First-principles data

| Compound | Space group | Case | Theory | Result |
|---|---|---|---|---|
| ZrY2N3 | I4/mmm | - | BEEF-vdW | near-Fermi-level density of states (DOS, window half-width ≈ 0.4 eV) 0.195 states/eV per atom |
| Zn3Pt12Nb | P4/mmm | substitutional Ag impurity at the Pt site (AgPt) (site 1 of 5), 1-in-24 replacement | PBEsol | near-Fermi-level density of states (DOS, window half-width ≈ 0.4 eV) 0.632 states/eV per atom |
| NiPd2Fe | P2/m | neutral Ni on the Pd site (NiPd) (next to 4 Fe, 2 Ni and 6 Pd), supercell size: 32 atoms | LDA | near-Fermi-level density of states (DOS, window half-width ≈ 0.4 eV) 1.048 states/eV per atom; spin polarization around the Fermi energy -60.51 %; net magnetic moment of the simulation cell (spin only) 34.1 μB; highest spin magnetic moment among all atomic sites 2.966 μB |
| Ni5Al | Cmmm | Sn substituting for Al, 1 in 6 | r2SCAN | near-Fermi-level density of states (DOS, window half-width ≈ 0.4 eV) 0.866 states/eV per atom; spin polarization around the Fermi energy -52.79 %; net magnetic moment of the simulation cell (spin only) 12.43 μB; highest spin magnetic moment among all atomic sites 0.524 μB |
| InNb2 | I4/mmm | substitutional Cr impurity at the Nb site (CrNb), 1-in-18 replacement | r2SCAN | near-Fermi-level density of states (DOS, window half-width ≈ 0.4 eV) 0.741 states/eV per atom |
| Pd3ZrGe2 | Pmc2_1 | substitutional Na impurity at the Zr site (NaZr), 1-in-4 replacement | HSE06 | near-Fermi-level density of states (DOS, window half-width ≈ 0.4 eV) 0.308 states/eV per atom |
| Sc4C2SSe | P-6m2 | - | N12 | near-Fermi-level density of states (DOS, window half-width ≈ 0.4 eV) 0.120 states/eV per atom |
| Hf3Pt4Si4 | C2/m | - | BEEF-vdW | near-Fermi-level density of states (DOS, window half-width ≈ 0.4 eV) 0.318 states/eV per atom |
| Zn4CoSc5 | P4/mmm | substitutional Hg impurity at the Zn site (HgZn) (8-fold site), 1-in-16 replacement | PBEsol | near-Fermi-level density of states (DOS, window half-width ≈ 0.4 eV) 0.781 states/eV per atom; spin polarization around the Fermi energy 0.13 % |
| Mn2Cu2Ca3As4 | P-3m1 | substitutional Ge impurity at the As site (GeAs) (3-fold site), 1-in-12 replacement | PBEsol | near-Fermi-level density of states (DOS, window half-width ≈ 0.4 eV) 0.307 states/eV per atom; net magnetic moment of the simulation cell (spin only) 0.016 μB; highest spin magnetic moment among all atomic sites 3.441 μB |
| Ti4GaN2 | Cmcm | - | GAM | near-Fermi-level density of states (DOS, window half-width ≈ 0.4 eV) 0.487 states/eV per atom |
| In5Hf6Sb | Cmmm | - | LDA | near-Fermi-level density of states (DOS, window half-width ≈ 0.4 eV) 0.631 states/eV per atom |